{"compound": "rhombohedral V2Ti4HfN7", "space_group": "R3m", "system": "(0001) in-plane biaxial strain of -0.75%", "method": "PBEsol", "strain normal to the (0001) plane [%]": 0.625}